Crystal	Space group	Theory	Calculated lowest direct bandgap [eV]
vacancy-ordered double perovskite TiK2Cl6	Fm-3m	HSE	3.41
Ga2CuTe3I	Cm	HSE	1.37
BiBa2Cl	R-3m	HSE	1.43
Ca2AsBr	R-3m	r²SCAN+rVV10	2.01